| Formula | Symmetry | Theory | Result |
|---|---|---|---|
| InGeWO6 | P42nm | r2SCAN+U | root-mean-square displacement of oxygen along the c axis at 298 K 0.063 Å; rms displacement of O perpendicular to c at 298 K 0.072 Å |
| La4Si2O7S3 | I41/amd | r2SCAN | root-mean-square displacement of sulfur along the c axis at 298 K 0.100 Å; rms displacement of S perpendicular to c at 298 K 0.107 Å |
| alpha-B | R-3m | r2SCAN | root-mean-square displacement of boron along the c axis at 298 K 0.055 Å; rms displacement of B perpendicular to c at 298 K 0.058 Å |
| Li3SbO4 | P2/c | r2SCAN | Li rms displacement from equilibrium along a, ⟨u_a²⟩^(1/2), at 298 K 0.121 Å; rms displacement of Li along the b axis at 298 K 0.118 Å; root-mean-square displacement of lithium along the c axis at 298 K 0.122 Å; Sb rms displacement from equilibrium along a, ⟨u_a²⟩^(1/2), at 298 K 0.065 Å; rms displacement of Sb along the b axis at 298 K 0.060 Å; root-mean-square displacement of antimony along the c axis at 298 K 0.055 Å |
| SmCuS2 | P21/c | r2SCAN | Sm rms displacement from equilibrium along a, ⟨u_a²⟩^(1/2), at 298 K 0.085 Å; rms displacement of Sm along the b axis at 298 K 0.076 Å; root-mean-square displacement of samarium along the c axis at 298 K 0.083 Å; Cu rms displacement from equilibrium along a, ⟨u_a²⟩^(1/2), at 298 K 0.108 Å; rms displacement of Cu along the b axis at 298 K 0.120 Å; root-mean-square displacement of copper along the c axis at 298 K 0.128 Å |
| Cu2As | P4/nmm | r2SCAN | root-mean-square displacement of copper along the c axis at 298 K 0.104 Å; rms displacement of Cu perpendicular to c at 298 K 0.123 Å; root-mean-square displacement of arsenic along the c axis at 298 K 0.084 Å; rms displacement of As perpendicular to c at 298 K 0.100 Å |
| ScTaP | Pnma | r2SCAN | P rms displacement from equilibrium along a, ⟨u_a²⟩^(1/2), at 298 K 0.066 Å; rms displacement of P along the b axis at 298 K 0.060 Å; root-mean-square displacement of phosphorus along the c axis at 298 K 0.067 Å |
| C3H6LiO7P | P-1 | r2SCAN+rVV10 | C rms displacement from equilibrium along a, ⟨u_a²⟩^(1/2), at 298 K 0.145 Å; rms displacement of C along the b axis at 298 K 0.139 Å; root-mean-square displacement of carbon along the c axis at 298 K 0.144 Å; P rms displacement from equilibrium along a, ⟨u_a²⟩^(1/2), at 298 K 0.112 Å; rms displacement of P along the b axis at 298 K 0.101 Å; root-mean-square displacement of phosphorus along the c axis at 298 K 0.131 Å |
| Ba3Sb2O6 | P-1 | r2SCAN | O rms displacement from equilibrium along a, ⟨u_a²⟩^(1/2), at 298 K 0.152 Å; rms displacement of O along the b axis at 298 K 0.154 Å; root-mean-square displacement of oxygen along the c axis at 298 K 0.148 Å |
| Co2Mn3O8 | Pmn21 | r2SCAN+U | O rms displacement from equilibrium along a, ⟨u_a²⟩^(1/2), at 298 K 0.068 Å; rms displacement of O along the b axis at 298 K 0.069 Å; root-mean-square displacement of oxygen along the c axis at 298 K 0.076 Å |
| CsTmSiS4 | P212121 | r2SCAN+rVV10 | Si rms displacement from equilibrium along a, ⟨u_a²⟩^(1/2), at 298 K 0.097 Å; rms displacement of Si along the b axis at 298 K 0.095 Å; root-mean-square displacement of silicon along the c axis at 298 K 0.105 Å; S rms displacement from equilibrium along a, ⟨u_a²⟩^(1/2), at 298 K 0.109 Å; rms displacement of S along the b axis at 298 K 0.108 Å; root-mean-square displacement of sulfur along the c axis at 298 K 0.112 Å |
| AgCdInS3 | Cm | r2SCAN+rVV10 | In rms displacement from equilibrium along a, ⟨u_a²⟩^(1/2), at 298 K 0.136 Å; rms displacement of In along the b axis at 298 K 0.122 Å; root-mean-square displacement of indium along the c axis at 298 K 0.140 Å; S rms displacement from equilibrium along a, ⟨u_a²⟩^(1/2), at 298 K 0.139 Å; rms displacement of S along the b axis at 298 K 0.144 Å; root-mean-square displacement of sulfur along the c axis at 298 K 0.141 Å |